First-principles data

Q: What does r²SCAN give for ScMgSn₄ (space group I4/mcm)?
A: The 450 nm reflectance is 57 %, the 550 nm reflectance is 58 %, the 633 nm reflectance is 61 % and the 650 nm reflectance is 61 %.

Task: estimate the r²SCAN result for Mg₈IrBi₂ (space group C2/m).
Answer: resistivity–mean free path product along the worst axis 29.6 ×10⁻¹⁶ Ω m²

Task: estimate the r2SCAN+rVV10 result for KLiAgI₃ (space group P2₁/m).
Answer: K 3p PDOS per atom integrated over occupied states 6.0, K 3p-band center vs. VBM (occupied states) -13.23 eV, Ag 4d PDOS per atom integrated over occupied states 10, Ag 4d-band center vs. VBM (occupied states) -2.66 eV, I 5p PDOS per atom integrated over occupied states 5.6 and I 5p-band center vs. VBM (occupied states) -1.67 eV

Task: estimate the r2SCAN+rVV10 result for AuPClF₃ (space group Pnma).
Answer: 11 component of the elastic stiffness tensor in Voigt notation 26.4 GPa, 12 component of the elastic stiffness tensor in Voigt notation 14.4 GPa, 13 component of the elastic stiffness tensor in Voigt notation 6.5 GPa, 22 component of the elastic stiffness tensor in Voigt notation 23.5 GPa, 23 component of the elastic stiffness tensor in Voigt notation 8.2 GPa and 33 component of the elastic stiffness tensor in Voigt notation 28.9 GPa

Task: estimate the r²SCAN result for SrPd₅Sn₂ (space group Immm) (remark: metallic, and in good metals electrons carry most of the heat).
Answer: ratio of bulk modulus to shear modulus 4.95, longitudinal wave velocity 3.81 km s⁻¹, transverse speed of sound 1.52 km s⁻¹, Debye sound velocity v_D 1.72 km s⁻¹, Θ_D 189 K and glass limit of κ_lat 0.52 W/mK

Q: What does r²SCAN give for Mg₂ZrNbN₄ (space group P2/m)?
A: The average Bader charge of Mg is 1.73 e, the average Bader charge of Zr is 2.24 e, the average Bader charge of Nb is 2.18 e and the average Bader charge of N is -1.97 e.

Q: What does r²SCAN give for ordered Nb₂W₀.₅Mo₂.₅ (space group P4/mmm)?
A: The formation energy from the elements is -0.12 eV/atom.

Task: estimate the r²SCAN result for Hf2TaFe (space group P4/mmm).
Answer: L* 79, colour parameter a* 2, CIE b* 6 and C*_ab 7

Q: What does r2SCAN+rVV10 give for C₂₄H₄₄N₂O₄ (space group P1̄)?
A: The calculated lowest direct bandgap is 3.48 eV.

Task: estimate the r²SCAN result for Ca₃Cu₂Sb₃ (space group Cmcm).
Answer: imaginary part of the interband dielectric function at 0.5 eV 11, imaginary part of the interband dielectric function at 0.75 eV 7.6, imaginary part of the interband dielectric function at 1 eV 9.5, imaginary part of the interband dielectric function at 1.25 eV 9.2, imaginary part of the interband dielectric function at 1.5 eV 11 and imaginary part of the interband dielectric function at 2 eV 10

Q: What does r2SCAN+rVV10 give for C₇H₈BBrO₃ (space group P1̄)?
A: The E_hull is 222 meV/atom, the cohesive energy is 4.91 eV/atom and the D_calc is 1.85 g/cc.

Q: What does r²SCAN give for ZrRh₄Sn₆ (space group I4̄2m)?
A: The 450 nm reflectance is 50 %, the 550 nm reflectance is 50 %, the 633 nm reflectance is 45 % and the 650 nm reflectance is 45 %.

Q: What does HSE give for ScPd6Bi (space group P4/mmm)?
A: The calculated energy gap including spin-orbit interaction is 0.00 eV.

Task: estimate the r²SCAN result for CoCN₂ (space group P6₃/mmc).
Answer: average Bader charge of Co 1.32 e, average Bader charge of C 1.76 e and average Bader charge of N -1.54 e

Task: estimate the r2SCAN+rVV10 result for La₅GeS₄ (space group I4/m) (remark: metallic, and in good metals electrons carry most of the heat).
Answer: ratio of bulk modulus to shear modulus 1.81, longitudinal wave velocity 4.95 km s⁻¹, transverse speed of sound 2.79 km s⁻¹, Debye sound velocity v_D 3.11 km s⁻¹, Θ_D 311 K and glass limit of κ_lat 0.66 W/mK

Task: estimate the r2SCAN+rVV10 result for Tl₂PdSe₂ (space group Pbam).
Answer: orbital-resolved DOS at E_F for Tl 6s (eV⁻¹ per Tl atom) 0.013, orbital-resolved DOS at E_F for Tl 6p (eV⁻¹ per Tl atom) 0.040, orbital-resolved DOS at E_F for Pd 4d (eV⁻¹ per Pd atom) 0.097 and orbital-resolved DOS at E_F for Se 4p (eV⁻¹ per Se atom) 0.080